DFT results

harmonic transition-state theory on RPBE//rev-vdW-DF2 gives the loss of one H atom from adsorbed Mo(CH₂CHCHCH₂)₃ to the Mo(110) surface, leaving Mo(CH₂CHCHCH₂)₂(CH₂CHCCH₂)* and H* a log10 of the forward rate constant in s⁻¹ at 200 °C of 9.1, a log10 of the forward rate constant in s⁻¹ at 300 °C of 9.9, a log10 of the forward rate constant in s⁻¹ at 400 °C of 10.4, a log10 of the reverse rate constant in s⁻¹ at 300 °C, per site at unit coverages of 4.2 and a log10 of the reactive uptake coefficient per gas-surface collision at T = 300 °C of 0.0.
harmonic transition-state theory on RPBE//rev-vdW-DF2 gives the reaction CH2NH* → CHNH* + H* on Ru(10-11) a log10 of the forward rate constant in s⁻¹ at 200 °C of 12.4, a log10 of the forward rate constant in s⁻¹ at 300 °C of 12.6, a log10 of the forward rate constant in s⁻¹ at 400 °C of 12.7, a log10 of the reverse rate constant in s⁻¹ at 300 °C, per site at unit coverages of 7.4 and a log10 of the reactive uptake coefficient per gas-surface collision at T = 300 °C of 0.0.
harmonic transition-state theory on RPBE//rev-vdW-DF2 gives the reaction of adsorbed NH₃ with adsorbed Cl to give adsorbed NH₂ and adsorbed HCl on Rh(111) pre-covered with 6.0 Cl atoms per nm² (1.01 nm² cell) a log10 of the forward rate constant in s⁻¹ at 200 °C, per site at unit coverages of -8.4, a log10 of the forward rate constant in s⁻¹ at 300 °C, per site at unit coverages of -4.8, a log10 of the forward rate constant in s⁻¹ at 400 °C, per site at unit coverages of -2.2 and a log10 of the reverse rate constant in s⁻¹ at 300 °C, per site at unit coverages of 6.7.